Sr3CdS4 in Pm-3m | rev-vdW-DF2 | bulk elastic modulus 54 GPa
Sr5Ga in P4/mmm | DFT-PBEsol | bulk elastic modulus 16 GPa
ordered GaAs0.5Sb0.5 in Pmm2 | DFT-PBEsol | bulk elastic modulus 59 GPa
Ba4CaO5 in I4/m | DFT-PBEsol | bulk elastic modulus 78 GPa
V2MoMn in F-43m | MACE-MPA-0 (machine-learned potential) | bulk elastic modulus 227 GPa
MgNi3Ag2 in P-3m1 | PET-OMat-S (machine-learned potential) | bulk elastic modulus 121 GPa
W3RhAl4 in Cmmm | DFT-PBEsol | bulk elastic modulus 198 GPa
Hf4NiAl in I422 | MACE-MPA-0 (machine-learned potential) | bulk elastic modulus 131 GPa
Ca2MgNSb in P4/mmm | optPBE-vdW | bulk elastic modulus 63 GPa
LaRhGe in I4_1md | DFT-PBEsol | bulk elastic modulus 106 GPa
MgCdZn3Se5 in R3m | DFT-PBEsol | bulk elastic modulus 57 GPa
ScAgGa in P-6m2 | DFT (LDA) | bulk elastic modulus 106 GPa
Fe6PbSi in P4/mmm | DFT-PBEsol | bulk elastic modulus 189 GPa
BaSb2O6 in C2/m | DFT-PBEsol | bulk elastic modulus 81 GPa
Mg2ScZrAu2Cu2 in P-4m2 | DFT-PBEsol | bulk elastic modulus 108 GPa
KCdSbI5Br in P1 | PET-MAD-S 1.6+D3(BJ) (machine-learned potential) | bulk elastic modulus 12 GPa